Simulation summary

C14H10N4S4 (C2/m) by r²SCAN → density of states within about 0.4 eV of the Fermi level 0.169 states/eV per atom